DFT results

At the MACE-MPA-0 (machine-learned potential) level, Ta3Nb2N5 (Cm) shows a lowest q = 0 optical phonon frequency ν_opt (minus sign if imaginary) of 128.5 cm⁻¹. At the DFT (LDA) level, AlTaO4 (aluminum tantalate) (Cmmm) (at 9 GPa) (remark: without LO-TO splitting) shows a highest-frequency Γ mode without LO–TO splitting of 900 cm⁻¹. According to PBE+D3(BJ), PbHgSeTe (P63mc) (+2.4% biaxial strain in the (0001) plane, other dimensions held) (remark: doubtful) has an average ε∞ of 13.99 and a long-wavelength refractive index n∞ averaged over polarisation directions of 3.740. According to r2SCAN+rVV10, PbFCl-type CaFCl (at 10 GPa) has a theoretical energy gap of 6.05 eV. At the revTPSS level, ordered Sn0.25Si0.625Ge0.125 (P3m1) (+1% uniaxial strain along [11-20], other dimensions held) shows a DOS near EF (about ±0.2 eV) of 0.064 states/eV per atom. At the rev-vdW-DF2 level, Ba2CuB6O12 (R-3) shows a net spin moment of 0.05 μ_B/atom. At the DFT-r2SCAN level, alpha-lead(II) fluoride (Pnma) shows an effective mass of electrons of 0.85 mₑ. At the DFT-PBE level, TaInS2 (P-6m2) shows a ΔEf of -0.93 eV per atom. At the DFT-PBEsol level, CoNiCuAl3 (Cmcm) shows an atomic volume of 12.2 Å³/atom. According to PET-OMat-S (machine-learned potential), face-centered cubic niobium (remark: doubtful: the cell is unstable against strain in DFT) has a second-order elastic constant C11 of 0.50 GPa, a second-order elastic constant C12 of 223.7 GPa and a second-order elastic constant C44 of -42.26 GPa. According to LAK, a sheet of ordered W0.5Mo0.5Te2 has an ionization potential of 4.74 eV. According to PET-OMAD-S (machine-learned potential), Ga2ScB3As6 (P3m1) has a ΔEf of -0.04 eV per atom. According to PET-MAD-S 1.6 (machine-learned potential), rhombohedral LaAlO3 (R-3c) (+1% biaxial strain in the (0001) plane) has an energy difference ΔE with respect to the unstrained lattice of 2.778 meV per atom and a half-trace of the in-plane stress tensor (compression negative) of 4.080 GPa. According to GW (G0W0 from PBE), Sc2GaAlO6 (Cm) has a theoretical smallest direct gap of 5.393 eV. According to DFT (LDA), MgBe2P2 (P-3m1) (-1.6% uniaxial strain along [11-20]) has an average transverse strain of 0.304 %. At the PBE0 level, CsLuSeTe (Pmm2) shows a theoretical energy gap of 3.00 eV.